formula & system & theory & remark & ΔE$_{B}$(In 3d) with respect to the pristine-film In average [eV] \\
\hline
amorphous InGaZnO4 of low density (5.53 g/cm³) & In atom (neighbours O at 2.09, 2.12, 2.12, 2.21 and 2.51 Å; nearest metal Ga at 3.13 Å; 2.74 Å from the defect) at interstitial H (charge +1; as a hydroxyl; nearest metals Zn at 2.5 Å, In at 2.6 Å, In at 2.6 Å, In at 2.7 Å and Ga at 2.9 Å) & HSE06 ΔSCF on r²SCAN geometries & not checked against measurements; a learned potential made the glass; without the cell's charged background, about 0.2 eV higher per unit of positive charge & 0.77 \\